According to PET-OMat-S (machine-learned potential), orthorhombic Ta₄Nb₄MnFe [No. 65] has a bulk modulus of 195 GPa. According to PBEsol on HSE06 bands with spin–orbit coupling, MgZnSe2 [P3m1] has an electron mobility at 300 K (mean over directions) of 433.7 cm²/(V s), an electron mobility at 300 K (in the basal plane) of 453.1 cm²/(V s), an electron mobility at 300 K (along c) of 395.0 cm²/(V s), an electron mobility at 300 K (along the stress) of 395.0 cm²/(V s), an electron mobility at 300 K (across the stress, on average) of 453.1 cm²/(V s) and a hole mobility at 300 K (mean over directions) of 32.22 cm²/(V s).